{"formula": "Al grain-boundary diffusion in the (11-23)[1-100] symmetric tilt GB of HCP Ru", "xc": "r2SCAN", "remark": "this method missed its lab check", "substitutional Al energy relative to the most stable Al site there [eV]": 0.00, "relative energy of the substitutional Al–vacancy pair on Ru sites, referenced to the most stable Al state there [eV]": 1.57, "interstitial or interstitialcy Al defect energy, with the most stable Al state there as zero [eV]": 1.69}